According to HSE06 on r2SCAN geometries, a Ga atom (neighbours O at 1.84, 1.86 and 1.88 Å; H at 1.58 Å; nearest metal Ga at 3.22 Å; 1.58 Å from the defect) at an O vacancy holding one H (charge -1; as H on metal; the missing O was bonded to 2 In and 1 Ga; nearest metals Ga at 1.6 Å, In at 2.3 Å, Ga at 3.3 Å, In at 3.6 Å and In at 3.7 Å) in low-density a-InGaZnO₄ (ρ = 4.75 g/cm³) (remark: such values missed their lab check; a learned potential made the glass; metals trap two of the electrons, and in HSE06 such forms are almost never as stable as charge +1) has a C_Q(⁷¹Ga) of -9.9 MHz and a quadrupole asymmetry parameter η of 0.72.